DFT results

Co5PdNi (#8), +2% (001) biaxial strain | BLYP | density of states within about 0.2 eV of the Fermi level 1.154 states/eV per atom | spin polarisation near the Fermi level -74.59 % | largest spin moment on one atom 1.742 μB
Sc2GaN3 (#139) | r2SCAN (remark: without LO-TO splitting) | highest zone-center phonon 674 cm⁻¹